formula & space group & case & theory & remark & surface energy [J/m2] \\
\hline
NbAu4 & I4/mmm & (001) surface, 10.2 Å film & r2SCAN meta-GGA & - & 0.90 \\
Ag5Ga4 & I4/mmm & (110) slab, d_slab = 14.0 Å & GAM & doubtful: it includes the strain energy of another functional's geometry & 0.43 \\